Computed values

Task: estimate the PBEsol result for Al2 Cd1 Ga2 Mg1 O8 [No. 44] (+2% axial strain along [100] at fixed cross-section).
Answer: electron effective mass m* 0.28 m_0

Task: estimate the GFN1-xTB (tight binding) result for 27R-carborundum (+0.8% uniaxial deformation along [11-20]) (remark: doubtful).
Answer: electron effective mass m* 0.58 m_0
When unstrained SiC (α, P63mc) is measured, the electron mass is 0.6 m_e (averaged effective mass).